Calculated properties

Formula, Case, Theory, Remark, "ZPE(TS) − ZPE(initial state), H isotope [eV]", Forward-barrier shift from zero-point motion with deuterium [eV], ZPE correction to the reverse activation energy (H) [eV], Zero-point energy correction to the reverse barrier for deuterium [eV], "Zero-point energy of the products minus that of the reactants, with hydrogen [eV]", "Zero-point energy contribution to ΔE of reaction, with deuterium [eV]"
silicon dangling bond back-bonded to three silicon atoms near the interface of HfO₂ with Si(001), "0.6 Å into the Si from interface 1, the upper (001) face of Si against HfO2, total charge 0, reaction: Si-H → bare Si + H on a nearby anion", r2SCAN, one path at one site in one model; the end is hardly a minimum; only H's modes are counted; the same calculation in HSE06 missed its lab check, -0.078, -0.055, -0.097, -0.068, 0.019, 0.014
an O vacancy near the interface of SiO2 on the polar faces of 4H-SiC (model 4), "3.3 Å into the amorphous SiO2 from interface 1, the Si face, (0001), of 4H-SiC against SiO2, total charge 0, reaction: Si-Si + a free H atom → Si• + H-Si, or a bridge of H", r2SCAN, one path at one site in one model; may include a change elsewhere in the stack; a doubtful saddle; no saddle lies above both ends; only H's modes are counted; not checked against measurements, 0.000, 0.000, -0.213, -0.150, 0.213, 0.150
an O vacancy near the interface of amorphous HfO2 on amorphous SiO2, "1.3 Å into the amorphous HfO2 from interface 2, total charge +1, reaction: H in the O vacancy → the vacancy + H on a nearby anion", r2SCAN, one path at one site in one model; only H's modes are counted; not checked against measurements, -0.031, -0.022, -0.122, -0.087, 0.092, 0.065